Relaxed structures from a DFT study of an O vacancy near the interface of amorphous HfO2 on monolayer WSe2

They can include metastable forms and reference structures, such as a clean host or a free molecule. Learned potentials proposed many of the starting structures, and made any amorphous part.

A reaction's end (H10Hf50O103Se32W16), relaxed in r2SCAN+rVV10 under constraints:
211
Lattice="13.1978 0 0 0 11.4296 0 0 0 20.1295" pbc="T T T"
Se 8.721 0.707 1.599
Se 12.013 0.701 1.627
Se 0.455 3.541 1.636
Se 7.035 3.543 1.604
Se 10.372 3.54 1.604
Se 2.082 6.415 1.631
Se 5.352 6.406 1.6
Se 8.701 6.423 1.577
Se 12.018 6.399 1.616
Se 0.446 9.277 1.621
Se 3.707 9.318 1.633
Se 7.068 9.3 1.588
Se 10.371 9.284 1.602
Se 2.082 0.697 1.664
Se 5.38 0.721 1.66
Se 3.718 3.525 1.661
W 7.047 5.463 3.24
W 8.708 8.331 3.249
W 5.39 8.352 3.23
W 2.084 2.589 3.341
W 5.4 2.632 3.309
W 8.707 2.609 3.272
W 11.994 2.599 3.301
W 0.435 5.455 3.294
W 3.715 5.452 3.288
W 10.354 5.455 3.253
W 2.09 8.325 3.294
W 11.999 8.308 3.28
W 0.439 11.168 3.321
W 3.731 11.181 3.329
W 7.08 11.189 3.273
W 10.358 11.181 3.285
Se 8.717 0.712 4.949
Se 7.073 3.584 4.945
Se 10.339 3.574 4.945
Se 2.066 6.422 4.943
Se 5.39 6.441 4.859
Se 8.697 6.416 4.895
Se 3.762 9.253 4.949
Se 7.053 9.267 4.915
Se 10.346 9.265 4.944
Se 2.08 0.679 5.007
Se 5.444 0.716 4.97
Se 11.985 0.7 4.977
Se 0.422 3.568 4.981
Se 3.74 3.57 4.991
Se 11.977 6.408 4.956
Se 0.437 9.252 4.973
H 5.744 6.761 7.04
H 2.694 5.466 7.335
H 8.432 7.068 7.315
H 0.294 0.298 7.58
O 3.469 5.981 7.601
O 0.006 10.809 7.72
Hf 6.077 1.361 7.757
O 0.907 2.059 7.752
O 10.941 2.47 7.845
O 6.044 6.361 7.869
O 3.073 9.3 7.904
O 8.332 7.772 7.971
O 4.084 0.965 8.197
O 5.921 3.23 8.264
O 8.005 1.244 8.361
O 13.044 5.016 8.442
O 0.974 7.716 8.455
Hf 12.647 3.125 8.628
O 6.081 10.932 8.646
Hf 4.893 4.849 8.796
Hf 2.936 7.587 8.921
O 11.836 8.637 8.865
Hf 2.411 1.867 9.013
O 10.585 6.372 8.961
O 3.15 3.768 9.131
Hf 0.481 9.644 9.193
Hf 4.096 10.426 9.161
Hf 9.931 8.249 9.313
Hf 9.872 2.006 9.399
O 5.019 8.503 9.367
O 8.672 3.724 9.539
Hf 12.66 6.677 9.489
Hf 6.8 7.529 9.483
O 2.081 11.318 9.581
O 9.802 11.238 9.814
O 8.069 9.223 9.878
Hf 7.721 11.276 9.906
O 0.829 2.928 10.22
O 6.389 5.529 10.151
O 3.922 6.089 10.177
H 6.132 1.441 10.331
O 11.718 1.372 10.29
O 11.245 3.675 10.338
O 2.308 8.993 10.37
Hf 9.815 5.156 10.532
O 1.462 6.243 10.559
H 5.143 3.275 10.744
O 8.747 7.03 10.72
Hf 7.083 3.263 10.902
O 13.093 10.704 10.916
Hf 2.26 4.455 10.953
O 8.392 1.495 11.098
O 3.021 1.786 11.055
O 13.093 8.143 11.058
O 10.456 8.986 11.203
O 11.509 6.142 11.3
O 4.296 10.753 11.252
Hf 11.156 11.118 11.401
O 6.363 7.87 11.594
O 7.057 10.531 11.717
Hf 1.82 11.3 11.677
Hf 12.61 2.702 11.813
Hf 5.134 6.124 11.869
O 8.697 4.271 12.001
Hf 1.712 7.834 11.979
Hf 8.424 8.772 12.083
Hf 4.545 1.359 12.29
O 0.838 4.274 12.375
O 3.618 4.8 12.372
O 3.767 7.865 12.402
O 6.234 4.576 12.534
O 6.436 2.12 12.596
Hf 11.678 7.684 12.59
Hf 5.236 9.408 12.572
O 0.791 1.348 12.665
O 11.303 1.259 12.766
O 1.472 9.669 12.945
O 9.391 10.673 12.895
Hf 7.7 0.559 13.155
O 3.062 0.294 13.268
O 11.801 3.758 13.367
O 0.462 7.184 13.472
O 9.742 8.064 13.507
O 11.92 9.615 13.488
O 5.616 11.356 13.558
O 7.109 8.949 13.721
O 3.784 2.576 13.845
Hf 7.809 4.162 13.828
O 8.648 2.234 13.866
O 5.157 6.386 14.027
O 7.977 6.185 14.088
O 11.475 6.242 14.118
Hf 0.078 5.126 14.164
Hf 10.587 2.42 14.285
Hf 1.992 1.662 14.396
Hf 4.306 4.437 14.39
O 2.628 5.623 14.614
O 4.701 9.069 14.586
Hf 0.472 9.643 14.734
O 0.744 3.212 14.849
Hf 10.299 10.012 14.793
O 6.245 3.934 15.076
O 9.608 4.259 15.115
Hf 9.758 6.456 15.141
Hf 6.626 7.515 15.059
O 7.713 11.329 15.107
Hf 3.415 7.339 15.238
O 10.246 0.636 15.301
O 1.367 11.341 15.323
Hf 5.635 10.749 15.5
O 1.834 8.552 15.716
O 10.254 8.31 15.939
O 12.084 10.351 15.862
O 11.528 2.589 16.113
O 13.09 5.222 16.21
O 2.369 2.106 16.431
O 7.956 6.89 16.421
O 5.138 7.118 16.366
O 4.234 4.048 16.515
O 6.076 1.143 16.601
O 6.626 9.334 16.559
O 4.033 11.061 16.777
Hf 8.363 0.742 16.911
O 8.147 2.826 16.888
Hf 0.236 3.241 16.889
Hf 6.216 3.4 17.038
Hf 11.448 0.516 17.103
O 10.154 5.8 17.102
O 2.883 6.66 17.068
O 9.714 10.535 17.093
O 12.707 7.938 17.177
Hf 1.987 0.161 17.348
Hf 10.083 3.697 17.263
O 0.137 1.171 17.529
Hf 1.552 7.996 17.845
Hf 10.819 8.785 17.85
O 10.005 1.623 17.97
O 6.465 5.146 18.01
Hf 3.231 3.137 18.051
Hf 12.329 6.065 18.093
O 11.876 4.025 18.21
Hf 4.708 6.49 18.191
Hf 8.188 6.419 18.295
O 1.406 9.967 18.27
Hf 5.098 0.511 18.369
O 1.424 3.751 18.366
O 7.35 0.014 18.484
Hf 7.032 9.399 18.508
O 5.238 2.585 18.634
O 8.822 8.379 18.603
O 11.816 10.457 18.635
O 3.13 1.132 18.747
H 12.778 10.332 18.785
O 8.99 4.542 18.941
O 6.424 7.476 18.895
O 0.812 6.572 18.996
O 3.561 8.062 18.954
O 3.615 4.989 19.136
O 11.065 7.237 19.078
H 2.693 5.306 19.239
H 4.038 8.896 19.184
O 5.26 10.129 19.182
H 8.424 3.957 19.46

A reaction's end (H10Hf50O103Se32W16), relaxed in r2SCAN+rVV10:
211
Lattice="13.1978 0 0 0 11.4296 0 0 0 20.1295" pbc="T T T"
Se 8.681 6.42 1.546
Se 2.057 0.681 1.648
Se 5.352 0.706 1.63
Se 8.697 0.689 1.568
Se 11.994 0.689 1.607
Se 0.431 3.53 1.611
Se 3.69 3.509 1.634
Se 7.01 3.532 1.561
Se 10.355 3.53 1.571
Se 2.055 6.408 1.61
Se 5.323 6.4 1.573
Se 11.993 6.395 1.583
Se 0.424 9.265 1.607
Se 3.682 9.305 1.624
Se 7.042 9.288 1.571
Se 10.349 9.272 1.579
W 8.685 2.598 3.227
W 10.331 5.446 3.222
W 7.024 5.453 3.2
W 5.364 8.336 3.217
W 8.685 8.321 3.226
W 7.05 11.181 3.246
W 2.058 2.579 3.316
W 5.377 2.617 3.278
W 11.971 2.589 3.275
W 0.408 5.444 3.268
W 3.691 5.437 3.258
W 2.066 8.312 3.283
W 11.973 8.296 3.258
W 0.416 11.156 3.304
W 3.711 11.171 3.313
W 10.334 11.17 3.257
Se 5.369 6.414 4.837
Se 5.418 0.71 4.949
Se 8.691 0.707 4.914
Se 7.059 3.577 4.892
Se 10.309 3.561 4.911
Se 2.046 6.399 4.925
Se 8.669 6.401 4.864
Se 11.949 6.394 4.929
Se 3.737 9.243 4.946
Se 7.03 9.26 4.893
Se 10.32 9.257 4.921
Se 2.059 0.673 4.987
Se 11.958 0.691 4.953
Se 0.396 3.557 4.956
Se 3.718 3.555 4.959
Se 0.409 9.239 4.955
H 5.679 6.846 7.057
H 8.476 7.096 7.302
H 2.707 5.651 7.362
H 0.374 0.391 7.543
O 3.481 6.13 7.693
O 0.115 10.892 7.691
O 0.976 2.094 7.751
O 11.009 2.486 7.809
O 5.796 3.354 7.755
O 6.063 6.442 7.848
Hf 6.11 1.44 7.888
O 8.397 7.783 7.978
O 2.797 9.409 8.184
O 4.099 0.96 8.277
O 8.09 1.219 8.3
O 13.099 5.049 8.478
O 1.014 7.698 8.53
Hf 12.708 3.164 8.61
O 6.099 10.919 8.722
Hf 4.967 4.845 8.753
O 11.928 8.663 8.908
O 10.663 6.403 8.986
Hf 2.446 1.916 9.054
O 3.153 3.839 9.058
Hf 2.948 7.555 9.144
Hf 0.63 9.68 9.094
Hf 4.096 10.478 9.243
Hf 9.929 2.002 9.335
Hf 10.004 8.276 9.314
O 4.944 8.516 9.366
O 8.713 3.716 9.515
Hf 12.718 6.701 9.55
Hf 6.824 7.56 9.457
O 9.861 11.209 9.743
H 6.254 1.731 9.778
O 2.109 11.428 9.78
O 8.129 9.226 9.876
Hf 7.788 11.254 9.858
O 6.528 5.618 10.108
O 0.857 2.925 10.219
O 4.031 6.05 10.241
O 11.758 1.347 10.267
H 5.344 3.614 10.274
O 11.276 3.654 10.3
Hf 9.874 5.176 10.528
O 1.619 6.267 10.58
O 2.224 9.059 10.619
O 8.804 7.051 10.718
Hf 7.192 3.32 10.888
O 13.048 10.584 10.91
Hf 2.379 4.38 10.976
O 8.401 1.472 11.05
O 3.206 2.172 11.08
O 13.103 8.017 11.196
O 10.495 8.989 11.225
O 4.313 10.801 11.298
O 11.509 6.084 11.367
Hf 11.153 11.112 11.353
O 6.38 7.883 11.571
O 7.042 10.531 11.669
Hf 12.637 2.661 11.789
Hf 1.688 11.006 11.8
Hf 5.228 6.092 11.88
O 8.775 4.286 12.008
Hf 1.701 7.747 12.136
Hf 8.441 8.766 12.06
O 6.293 1.968 12.285
Hf 4.392 1.314 12.387
O 0.875 4.269 12.355
O 3.727 4.73 12.402
O 3.803 7.835 12.442
O 6.323 4.492 12.461
O 0.763 1.264 12.632
Hf 11.67 7.657 12.644
Hf 5.262 9.397 12.579
O 11.268 1.247 12.739
O 9.363 10.679 12.866
Hf 7.645 0.548 13.094
O 1.353 9.514 13.153
O 2.953 0.18 13.308
O 11.784 3.721 13.326
O 9.717 8.059 13.507
O 0.427 7.115 13.614
O 5.601 11.333 13.595
O 7.13 8.96 13.694
O 11.892 9.534 13.66
O 8.573 2.248 13.79
Hf 7.835 4.212 13.845
O 3.686 2.49 13.957
O 5.217 6.324 14.045
Hf 0.036 5.058 14.12
O 7.972 6.215 14.062
O 11.431 6.193 14.135
Hf 10.54 2.409 14.245
Hf 1.877 1.539 14.438
Hf 4.264 4.377 14.408
O 2.659 5.618 14.603
O 4.782 9.023 14.606
O 0.694 3.137 14.822
Hf 10.215 10.035 14.783
O 6.234 3.869 15.022
Hf 0.329 9.406 15.041
O 9.596 4.264 15.106
Hf 9.738 6.483 15.137
Hf 6.633 7.537 15.055
O 7.716 11.348 15.08
O 10.23 0.659 15.294
Hf 3.488 7.309 15.255
O 1.223 11.248 15.421
Hf 5.641 10.742 15.526
O 2.047 8.606 15.782
O 10.178 8.339 15.929
O 11.932 10.31 16.026
O 11.51 2.609 16.093
O 13.146 5.195 16.146
O 7.947 6.859 16.41
O 5.192 7.122 16.393
O 2.297 2.086 16.457
O 4.226 4.002 16.511
O 6.08 1.144 16.602
O 6.681 9.353 16.569
O 12.885 8.019 16.84
O 4.024 11.076 16.785
Hf 8.318 0.782 16.904
O 8.138 2.865 16.855
Hf 0.247 3.228 16.885
Hf 6.203 3.4 17.025
Hf 11.408 0.582 17.128
O 10.186 5.835 17.085
O 2.953 6.601 17.084
O 9.614 10.595 17.137
Hf 10.093 3.729 17.245
Hf 1.957 0.153 17.385
O 0.095 1.195 17.584
Hf 1.682 8.018 17.839
Hf 10.821 8.907 17.779
Hf 12.379 6.127 17.904
O 9.971 1.685 17.98
O 6.46 5.143 18.008
Hf 3.223 3.124 18.063
O 11.902 4.103 18.16
Hf 4.747 6.485 18.214
Hf 8.181 6.433 18.29
O 1.399 9.966 18.314
Hf 5.096 0.507 18.384
O 1.43 3.782 18.353
O 7.322 0.061 18.507
Hf 7.097 9.435 18.516
O 5.244 2.583 18.624
O 8.877 8.372 18.584
O 11.738 10.555 18.702
O 3.128 1.134 18.768
O 9.005 4.574 18.921
O 0.804 6.623 18.889
O 11.268 7.405 18.932
O 6.469 7.501 18.891
O 3.614 8.089 18.939
H 12.682 10.438 18.921
O 3.646 4.971 19.14
H 2.725 5.288 19.235
H 4.117 8.92 19.156
O 5.281 10.105 19.154
H 8.459 3.983 19.457

A reaction's end (H10Hf50O103Se32W16), relaxed in r2SCAN+rVV10:
211
Lattice="13.1978 0 0 0 11.4296 0 0 0 20.1295" pbc="T T T"
Se 5.314 0.674 1.404
Se 6.945 3.487 1.543
Se 10.317 3.483 1.536
Se 5.28 6.376 1.528
Se 8.643 6.383 1.491
Se 10.323 9.223 1.541
Se 2.018 0.609 1.619
Se 8.637 0.626 1.554
Se 11.95 0.645 1.565
Se 0.391 3.483 1.578
Se 3.665 3.461 1.613
Se 2.023 6.344 1.594
Se 11.961 6.334 1.568
Se 0.377 9.2 1.574
Se 3.623 9.277 1.616
Se 7.006 9.269 1.553
W 5.326 2.411 3.226
W 11.932 2.54 3.242
W 8.653 2.552 3.182
W 3.689 5.423 3.234
W 10.277 5.398 3.19
W 6.977 5.46 3.154
W 11.931 8.245 3.231
W 5.315 8.283 3.187
W 8.683 8.265 3.186
W 10.315 11.103 3.221
W 3.791 11.2 3.229
W 6.87 11.222 3.203
W 2.007 2.521 3.268
W 0.382 5.382 3.253
W 1.999 8.246 3.253
W 0.346 11.086 3.264
Se 7.002 3.524 4.804
Se 8.623 6.361 4.844
Se 6.992 9.248 4.824
Se 2.05 0.6 4.914
Se 11.917 0.645 4.926
Se 8.623 0.655 4.864
Se 0.364 3.49 4.928
Se 3.692 3.488 4.883
Se 10.26 3.51 4.871
Se 2.03 6.343 4.913
Se 11.905 6.336 4.897
Se 5.359 6.39 4.854
Se 0.364 9.184 4.924
Se 3.692 9.24 4.886
Se 10.284 9.209 4.896
Se 5.431 0.664 5.063
H 3.11 6.087 6.956
H 8.341 7.529 7.084
O 5.561 3.21 7.317
H 0.393 0.286 7.477
Hf 6.093 1.369 7.642
H 7.391 5.64 7.592
O 0.991 2.091 7.745
O 3.697 6.219 7.725
O 10.999 2.477 7.808
O 0.137 10.823 7.754
O 8.281 8.014 7.923
O 6.702 5.882 8.223
O 2.774 9.408 8.248
O 4.089 0.98 8.267
O 7.969 1.343 8.452
Hf 4.969 4.599 8.538
O 13.107 5.03 8.542
Hf 12.717 3.14 8.592
O 1.125 7.588 8.677
O 6.079 11.026 8.792
O 10.589 6.404 8.926
O 11.924 8.618 8.87
Hf 2.434 1.918 9.034
O 3.145 3.879 9.129
Hf 0.691 9.613 9.13
Hf 3.119 7.561 9.162
Hf 9.95 8.271 9.243
Hf 9.957 2.001 9.327
O 5.011 8.667 9.27
Hf 4.061 10.546 9.267
Hf 12.617 6.711 9.461
Hf 6.743 7.593 9.46
O 8.762 3.722 9.588
O 9.851 11.221 9.721
O 2.112 0.034 9.801
O 5.816 3.503 9.947
O 8.108 9.213 9.939
Hf 7.789 11.225 9.876
O 5.044 6.252 9.994
O 11.79 1.298 10.226
O 0.857 2.885 10.223
H 5.387 1.7 10.34
O 11.294 3.614 10.288
H 5.525 0.974 10.516
Hf 9.892 5.175 10.554
O 8.654 6.945 10.59
O 2.412 6.276 10.729
O 2.277 9.089 10.679
O 13.067 10.498 10.938
O 8.304 1.399 11.123
O 3.197 2.197 11.136
Hf 7.377 3.27 11.058
Hf 2.4 4.224 11.082
O 0.046 7.813 11.138
O 10.485 8.928 11.159
O 11.512 6.106 11.301
Hf 11.177 11.08 11.329
O 4.261 10.797 11.357
O 6.417 7.901 11.585
O 6.995 10.564 11.694
Hf 12.618 2.636 11.769
Hf 1.738 10.991 11.832
Hf 5.148 6.18 12.024
O 8.992 4.268 12.128
Hf 8.436 8.735 12.073
O 6.602 4.827 12.248
Hf 1.781 7.741 12.166
O 0.857 4.367 12.314
O 3.904 4.62 12.376
Hf 4.418 1.37 12.47
O 3.888 7.883 12.488
O 0.752 1.257 12.64
O 6.314 2.141 12.556
Hf 11.708 7.643 12.635
Hf 5.307 9.456 12.627
O 11.216 1.268 12.655
O 9.351 10.639 12.846
Hf 7.642 0.558 13.165
O 1.406 9.507 13.171
O 2.97 0.22 13.343
O 11.844 3.707 13.326
O 9.741 7.968 13.426
O 0.417 7.19 13.639
O 11.888 9.529 13.62
O 5.603 11.365 13.648
O 7.168 8.963 13.727
O 8.58 2.257 13.822
Hf 7.824 4.244 13.883
O 3.633 2.518 14.005
Hf 0.068 5.095 14.147
O 7.954 6.233 14.143
O 11.451 6.182 14.1
Hf 10.548 2.441 14.217
O 5.197 6.312 14.15
Hf 1.839 1.52 14.477
Hf 4.163 4.388 14.517
O 2.598 5.716 14.49
O 4.809 9.051 14.644
O 0.74 3.182 14.816
Hf 10.215 10.061 14.773
O 6.164 3.89 14.969
O 9.585 4.279 15.087
Hf 9.754 6.481 15.136
Hf 0.317 9.354 15.057
O 7.739 11.376 15.119
O 10.353 0.653 15.188
Hf 6.653 7.585 15.153
Hf 3.5 7.357 15.292
O 1.195 11.238 15.435
Hf 5.628 10.762 15.605
O 2.083 8.659 15.799
O 10.157 8.349 15.89
O 11.931 10.267 16.027
O 11.503 2.639 16.068
O 13.154 5.203 16.15
O 2.277 2.091 16.482
O 4.176 4.033 16.539
O 7.973 6.864 16.468
O 5.187 7.197 16.458
O 6.699 9.379 16.612
O 6.072 1.151 16.653
O 8.109 2.889 16.832
O 12.922 7.993 16.782
O 4.002 11.098 16.809
Hf 0.239 3.228 16.894
Hf 8.285 0.795 16.972
Hf 6.178 3.418 17.019
O 10.246 5.83 17.046
O 9.613 10.631 17.046
Hf 11.407 0.588 17.077
O 2.942 6.586 17.06
Hf 10.087 3.745 17.236
Hf 1.953 0.143 17.404
O 0.075 1.199 17.567
Hf 1.675 8.019 17.849
Hf 10.778 8.923 17.762
O 9.959 1.688 17.933
Hf 12.373 6.124 17.906
O 6.438 5.156 17.991
Hf 3.188 3.129 18.121
O 11.893 4.096 18.153
Hf 4.73 6.485 18.256
O 1.381 9.96 18.314
O 1.394 3.794 18.366
Hf 8.159 6.453 18.361
Hf 5.081 0.536 18.476
O 7.313 0.064 18.561
O 5.221 2.628 18.607
O 8.865 8.407 18.567
Hf 7.059 9.443 18.612
O 11.664 10.581 18.674
O 3.106 1.146 18.789
O 9.001 4.583 18.891
O 0.795 6.629 18.884
O 11.264 7.43 18.89
O 6.461 7.493 18.922
O 3.584 8.08 18.929
H 12.571 10.485 19.013
O 3.611 4.981 19.142
O 5.22 10.079 19.098
H 4.074 8.917 19.163
H 2.703 5.307 19.305
H 8.527 4.007 19.508

A reaction's end (H10Hf50O103Se32W16), relaxed in r2SCAN+rVV10:
211
Lattice="13.1978 0 0 0 11.4296 0 0 0 20.1295" pbc="T T T"
Se 8.636 0.635 1.544
Se 6.953 3.483 1.525
Se 10.297 3.482 1.547
Se 5.263 6.351 1.543
Se 8.624 6.375 1.522
Se 1.989 0.628 1.618
Se 11.929 0.64 1.589
Se 5.291 0.656 1.59
Se 0.362 3.483 1.583
Se 3.623 3.457 1.597
Se 11.931 6.346 1.565
Se 1.99 6.358 1.59
Se 0.36 9.213 1.588
Se 6.983 9.239 1.55
Se 10.289 9.224 1.563
Se 3.619 9.252 1.599
W 8.625 2.547 3.195
W 5.314 2.563 3.239
W 0.345 5.392 3.248
W 3.631 5.383 3.225
W 6.964 5.402 3.167
W 10.268 5.396 3.201
W 11.911 8.247 3.241
W 5.302 8.283 3.19
W 8.624 8.273 3.206
W 6.98 11.136 3.22
W 10.269 11.121 3.239
W 1.991 2.529 3.28
W 11.908 2.54 3.253
W 2.004 8.263 3.261
W 0.353 11.105 3.282
W 3.654 11.125 3.278
Se 6.997 3.522 4.849
Se 8.602 6.35 4.841
Se 5.309 6.356 4.807
Se 11.895 0.642 4.933
Se 5.347 0.668 4.918
Se 8.618 0.66 4.891
Se 0.337 3.504 4.932
Se 3.653 3.496 4.918
Se 10.242 3.509 4.886
Se 1.99 6.344 4.899
Se 11.886 6.342 4.909
Se 0.349 9.191 4.935
Se 3.679 9.199 4.918
Se 6.963 9.215 4.868
Se 10.256 9.208 4.902
Se 2.003 0.626 4.955
H 5.73 6.914 6.994
H 2.735 5.771 7.252
H 8.508 7.104 7.283
O 5.588 3.452 7.421
H 0.388 0.413 7.526
O 3.492 6.183 7.694
O 0.143 10.915 7.691
O 0.989 2.124 7.761
O 11.03 2.513 7.814
O 6.08 6.498 7.794
O 8.431 7.777 7.973
Hf 6.033 1.698 8.232
O 2.832 9.436 8.216
O 4.107 1.015 8.381
O 8.034 1.405 8.449
O 13.132 5.089 8.479
O 1.04 7.731 8.543
Hf 12.729 3.209 8.605
Hf 4.984 4.876 8.639
O 6.13 10.959 8.62
O 11.946 8.686 8.917
O 10.7 6.419 9.019
Hf 2.421 1.93 9.099
O 3.227 3.828 9.091
Hf 0.652 9.713 9.101
Hf 2.963 7.579 9.18
Hf 4.161 10.495 9.241
Hf 9.975 2.024 9.345
Hf 10.023 8.289 9.31
Hf 6.843 7.562 9.438
O 4.973 8.524 9.394
O 8.763 3.749 9.566
Hf 12.748 6.731 9.566
H 5.775 3.256 9.724
O 9.852 11.244 9.722
O 2.109 0.01 9.805
O 8.132 9.23 9.866
Hf 7.766 11.264 9.856
H 6.282 1.368 10.108
O 6.46 5.623 10.053
O 0.881 2.963 10.224
O 4.014 6.007 10.239
O 11.784 1.354 10.27
O 11.318 3.667 10.299
Hf 9.924 5.203 10.572
O 1.622 6.292 10.596
O 2.22 9.072 10.646
O 8.806 7.041 10.715
O 13.043 10.592 10.925
Hf 7.357 3.236 10.984
Hf 2.42 4.414 10.975
O 8.485 1.462 11.147
O 3.258 2.196 11.104
O 13.107 8.033 11.222
O 10.494 8.998 11.223
O 4.349 10.797 11.297
Hf 11.147 11.132 11.347
O 11.553 6.082 11.399
O 6.404 7.874 11.569
O 7.068 10.534 11.673
Hf 12.664 2.677 11.798
Hf 1.685 11.001 11.815
Hf 5.252 6.085 11.86
O 8.88 4.25 12.072
Hf 8.451 8.765 12.057
Hf 1.702 7.76 12.161
Hf 4.415 1.303 12.41
O 6.319 1.978 12.382
O 0.912 4.287 12.366
O 6.411 4.492 12.382
O 3.796 4.686 12.395
O 3.818 7.824 12.424
O 0.78 1.275 12.636
Hf 5.277 9.383 12.577
O 11.28 1.262 12.732
Hf 11.68 7.667 12.671
O 9.38 10.67 12.884
Hf 7.665 0.529 13.134
O 1.36 9.518 13.174
O 2.965 0.176 13.31
O 11.816 3.725 13.339
O 9.723 8.043 13.502
O 0.428 7.145 13.649
O 5.615 11.303 13.608
O 7.142 8.949 13.695
O 11.896 9.532 13.686
O 8.576 2.238 13.843
Hf 7.836 4.203 13.881
O 3.694 2.478 13.981
O 5.226 6.298 14.03
Hf 0.067 5.066 14.131
O 7.978 6.203 14.064
Hf 10.555 2.414 14.245
O 11.447 6.193 14.152
Hf 4.234 4.374 14.429
Hf 1.884 1.53 14.451
O 2.635 5.632 14.565
O 4.788 9.002 14.603
O 0.718 3.139 14.83
Hf 10.214 10.037 14.8
O 6.21 3.87 15.011
O 9.603 4.265 15.115
Hf 9.746 6.479 15.141
Hf 6.636 7.521 15.051
Hf 0.325 9.385 15.065
O 7.733 11.322 15.105
Hf 3.489 7.311 15.25
O 10.267 0.654 15.281
O 1.217 11.245 15.429
Hf 5.639 10.722 15.54
O 2.072 8.62 15.789
O 10.173 8.334 15.936
O 11.515 2.61 16.095
O 11.931 10.288 16.059
O 13.163 5.189 16.155
O 7.946 6.841 16.41
O 5.191 7.096 16.38
O 2.299 2.077 16.471
O 4.211 4.003 16.523
O 6.078 1.133 16.603
O 6.674 9.329 16.575
O 12.909 8.003 16.82
O 4.021 11.066 16.787
Hf 8.311 0.781 16.923
O 8.128 2.868 16.85
Hf 0.25 3.222 16.892
Hf 6.19 3.388 17.022
Hf 11.409 0.581 17.129
O 10.191 5.834 17.091
O 2.949 6.584 17.065
O 9.61 10.6 17.129
Hf 10.094 3.729 17.248
Hf 1.95 0.141 17.393
O 0.093 1.188 17.592
Hf 1.69 8.008 17.837
Hf 10.81 8.912 17.785
Hf 12.382 6.126 17.901
O 9.965 1.684 17.976
O 6.456 5.127 18.004
Hf 3.216 3.111 18.082
O 11.902 4.102 18.161
Hf 4.743 6.463 18.205
Hf 8.174 6.422 18.292
O 1.396 9.953 18.317
Hf 5.088 0.495 18.394
O 1.423 3.764 18.372
O 7.313 0.047 18.512
Hf 7.085 9.418 18.526
O 5.241 2.573 18.622
O 8.873 8.363 18.581
O 11.713 10.563 18.717
O 3.125 1.119 18.777
O 9.001 4.564 18.916
O 0.81 6.611 18.882
O 11.285 7.418 18.927
O 6.463 7.483 18.883
O 3.619 8.073 18.917
H 12.649 10.448 18.961
O 3.635 4.965 19.136
H 4.122 8.905 19.141
O 5.267 10.085 19.142
H 2.715 5.284 19.239
H 8.461 3.974 19.459
